Formula & Symmetry & Theory & C44 [GPa] & C55 [GPa] & C66 [GPa] & C15 [GPa] & C25 [GPa] & C35 [GPa] \\
\hline
Zn$_2$RhY$_8$ & C2/m, #12 & DFT (r2SCAN) & 34.3 & 6.0 & 38.5 & -0.3 & 2.1 & -6.6 \\